Computed values

amorphous In-Ga-Zn oxide (In:Ga:Zn = 5:1:3), O atom (neighbours Zn at 1.91 Å (which has 4 O), In at 2.10 Å (5 O), Zn at 2.19 Å (5 O), In at 2.34 Å (6 O)), defect-free, quenched sample 4, 1 eV broadening, energy scale calibrated to ZnO's measured peak by r²SCAN with a full core hole (remark: not checked against measurements; a learned potential made the glass) -> peak cross-section of the O K-edge absorption (1st of 4 peaks) 0.91 Mb, peak cross-section of the O K-edge absorption (2nd of 4 peaks) 0.65 Mb, peak cross-section of the O K-edge absorption (3rd of 4 peaks) 0.55 Mb, peak cross-section of the O K-edge absorption (4th of 4 peaks) 0.50 Mb
amorphous InGaZnO4 quenched at 3 K/ps, O atom (neighbours Ga at 1.81 Å (which has 4 O), Ga at 1.85 Å (4 O), Zn at 1.95 Å (4 O)), defect-free, quenched sample 4, 1 eV broadening, energy scale calibrated to ZnO's measured peak by r²SCAN with half a core hole (remark: not checked against measurements; a learned potential made the glass) -> peak cross-section of the O K-edge absorption (1st of 3 peaks) 0.61 Mb, peak cross-section of the O K-edge absorption (2nd of 3 peaks) 1.33 Mb, peak cross-section of the O K-edge absorption (3rd of 3 peaks) 0.70 Mb
indium gallium oxide (amorphous, 1 In per 1 Ga), O atom (neighbours Ga at 1.92 Å (which has 4 O), Ga at 2.09 Å (5 O), In at 2.25 Å (6 O), In at 2.28 Å (6 O)), defect-free, quenched sample 1, 1 eV broadening, energy scale calibrated to ZnO's measured peak by LAK with a full core hole on r²SCAN geometries (remark: not checked against measurements; a learned potential made the glass) -> peak cross-section of the O K-edge absorption (1st of 3 peaks) 1.23 Mb, peak cross-section of the O K-edge absorption (2nd of 3 peaks) 0.93 Mb, peak cross-section of the O K-edge absorption (3rd of 3 peaks) 0.96 Mb
amorphous indium gallium zinc oxide with an atomic ratio of In:Ga:Zn = 1:1:4, O atom (neighbours Zn at 1.87 Å (which has 4 O), Zn at 1.89 Å (4 O), Zn at 1.89 Å (5 O); 1.98 Å from the defect) at an O vacancy (charge +2; the missing O was bonded to 1 Ga and 3 Zn; nearest metals Zn at 1.8 Å, Zn at 2.3 Å, Zn at 2.3 Å, Ga at 2.3 Å and Ga at 3.2 Å), 1 eV broadening, energy scale calibrated to ZnO's measured peak by r²SCAN with half a core hole (remark: not checked against measurements; a learned potential made the glass; includes a lasting rearrangement of the glass) -> peak cross-section of the O K-edge absorption (1st of 3 peaks) 1.08 Mb, peak cross-section of the O K-edge absorption (2nd of 3 peaks) 0.59 Mb, peak cross-section of the O K-edge absorption (3rd of 3 peaks) 0.40 Mb